HSE06 run on AgSnO(AsO₄) in C2/c, No. 15, Sr_Ag center finished: trap level E_t − E_v (0/+) = 2.25 eV, trap depth E_c − E_t (0/+) = 0.04 eV
HSE06 run on Al₃O₃N in R3̄m, No. 166, Mg_Al center, site 3a: 0 0 0 (remark: further charges may be stable) finished: trap level E_t − E_v (-/0) = 0.68 eV, trap depth E_c − E_t (-/0) = 5.17 eV
r2SCAN with HSE06 band edges run on InGa2N3 in Cmc21, Mg on Ga's site (remark: further charges may be stable) finished: trap level E_t − E_v (-/0) = 0.14 eV, trap depth E_c − E_t (-/0) = 2.03 eV
HSE06 run on Al2GeO4F2 in Pnma, Sb on Ge's site finished: trap level E_t − E_v (0/+) = 4.28 eV, trap depth E_c − E_t (0/+) = 2.19 eV, trap level E_t − E_v (-/0) = 4.49 eV, trap depth E_c − E_t (-/0) = 1.98 eV
HSE06 run on MgHgCd₂Se₄ in I4̄2m, No. 121, Fe_Mg center finished: trap level E_t − E_v (0/+) = 0.54 eV, trap depth E_c − E_t (0/+) = 1.06 eV
HSE06 run on C4H4CaO6 in C2/c, S on O's site, site 8f at 0.1 0.46 0.8 finished: trap level E_t − E_v (0/+) = 1.14 eV, trap depth E_c − E_t (0/+) = 5.17 eV
r2SCAN with HSE06 band edges run on Tb3Cu3Sb4 in I-43d, O on Sb's site (remark: 4f levels left out) finished: trap level E_t − E_v (0/+) = 0.20 eV, trap depth E_c − E_t (0/+) = 0.38 eV
r2SCAN+rVV10 with HSE06 band edges run on Cu₂ZnGeTe₄ in I4̄, No. 82, Zn_Ge center (remark: further charges may be stable) finished: trap level E_t − E_v (-/0) = 0.06 eV, trap depth E_c − E_t (-/0) = 0.49 eV, trap level E_t − E_v (2-/-) = 0.26 eV, trap depth E_c − E_t (2-/-) = 0.28 eV